DFT results

We ran PBEsol at r2SCAN's lattice on interstitial Si in diamond cubic Si (space group Fd-3m) (charge -1, C2v symmetry, local vibrational mode: the only one, mainly a stretch of Si-Si) and found that its harmonic vibrational frequency (64-site supercell, single k-point) is 527 cm-1.
When C at the O position neighboring Nb at the Hf position (CO–NbHf) in monoclinic hafnia (space group P2$_1$/c, No. 14) (charge +3, at a 3-fold site of O, C1 symmetry, local vibrational mode: the only one) is calculated with PBEsol at r2SCAN's lattice (remark: its lab check passed, but had no case like this; the structure may be metastable in r2SCAN), the wave number within the harmonic approximation is 913 cm-1.
When the band of the torsion of OH bonded to Si (mixed with the motion of the slab's own bonds; one mode per cell) at the reacting site after the step O-H* + SiMe3Cl → O-SiMe3* + HCl on amorphous SiO$_2$ with 4.1 OH/nm² (lateral cell size 1.5 nm²) is calculated with GGA-PBEsol (remark: such values missed their lab check in r2SCAN+rVV10; one small patch, and a learned potential made the glass; the product may have lower forms; less sure, as it couples to atoms that were held), the wave number (harmonic) is 802 cm-1.
We ran GGA-PBEsol on the band of the bend of OH bonded to three Al (the higher in wavenumber of 2 such; 5 modes per cell) on hydroxylated α-Al$_2$O$_3$(1$\bar{1}$02) with terminal and bridging OH densities of 4.1 and 4.1 nm⁻² (lateral cell size 1.2 nm²) (remark: such values missed their lab check in r2SCAN+rVV10) and found that its intensity-weighted ⟨ν̃_harm⟩ is 1281 cm-1.